DFT results

When Rh3Co2Ni in R32 is calculated with DFT-PBEsol, the total magnetic moment per atom is 1.02 Bohr magnetons per atom.
When a neutral S vacancy (site 1 of 5) in CdZn5S5Se in P3m1 (36-atom cell, from the pure elements) is calculated with PET-OMat-S (machine-learned potential), the E_form is 3.55 eV.
We ran DFT-PBE on the neutral point defect Vac_Ga (site 2 of 3) in ordered In₀.₅Ga₀.₅N in Cm (supercell of 36 atoms) and found that its net μ_spin per cell is 2.99 μB and its maximum local spin moment is 0.498 μB.
When the neutral point defect Vac_Ti in ZrGa2-type TiAl₂ (36-atom cell, Ti-rich growth conditions) is calculated with DFT-r2SCAN, the E_form is 2.29 eV.
We ran DFT-PBE on LiPt in P6̄m2 (remark: doubtful) and found that its mean density of states in a window of roughly ±0.4 eV centred on E_F is 0.311 states/eV per atom.
We ran BLYP on the point defect N_O in cubic ZrOS (12.5% N doping) and found that its calculated widest gap in the density of states around E_F is 2.333 eV and its calculated E_LUMO − E_HOMO is 0.000 eV.
We ran DFT-r2SCAN on a CuBiOTe(100) slab in P4/nmm (6.0 Å slab) (remark: doubtful) and found that its mean density of states in a window of roughly ±0.2 eV centred on E_F is 0.144 states/eV per atom.
We ran DFT-PBE on an In₂CN(112̄0) slab in R3̄m (8.4 Å slab) and found that its surface energy σ is 1.15 J/m².
We ran DFT-PBE on a 2D sheet of CoIrCl₆ and found that its lattice parameter a is 5.963 angstrom and its z_max − z_min of the atomic positions is 2.561 angstrom.
When a SrAlGeH(112̄0) slab in P3m1 (8.5 Å slab) is calculated with DFT-PBEsol, the height difference between the highest and lowest nuclei in the film is 8.718 angstrom and the closest atom–atom distance is 1.667 angstrom.
We ran DFT-PBE on a neutral H interstitial in LaGaSc2O6 in R3 (40-atom cell) and found that its calculated widest gap in the density of states around E_F is 4.207 eV and its calculated E_LUMO − E_HOMO is 0.000 eV.
When the neutral point defect Vac_N (site 2 of 4) in ordered Sc₀.₈₇₅Al₀.₁₂₅N in C2/m (32-atom simulation cell, with respect to the elemental phases) is calculated with DFT-r2SCAN (remark: doubtful: it includes the strain energy of another functional's geometry), the E_form is 3.70 eV.